{"formula": "layered perovskite Sr2MoO4", "sg": "I4/mmm, tetragonal", "case": "-0.8% biaxial strain in the (100) plane", "xc": "DFT-PBEsol", "electronic density of states near the Fermi level (within about 0.2 eV) [states/eV per atom]": 0.361, "strain energy [meV per atom]": 1.880, "⟨σ∥⟩ (tension positive) [GPa]": -2.710}
{"formula": "In3AlP3As", "sg": "P3m1", "case": "on the lattice of Ga3AlP3As", "xc": "DFT-PBEsol", "remark": "without LO-TO splitting", "highest phonon wavenumber at q = 0 (without LO–TO splitting) [cm⁻¹]": 504}
{"formula": "Sb2SSeTe", "sg": "R3m", "case": "-1.5% biaxial strain in the (0001) plane", "xc": "PET-MAD-S 1.6+D3(BJ) (machine-learned potential)", "remark": "without LO-TO splitting", "highest phonon wavenumber at q = 0 (without LO–TO splitting) [cm⁻¹]": 215}
{"formula": "InAlO3", "sg": "R32, rhombohedral", "case": "+1% biaxial strain in the (10-10) plane", "xc": "SevenNet-l3i5+D3(BJ) (machine-learned potential)", "volume [A^3/atom]": 10.8}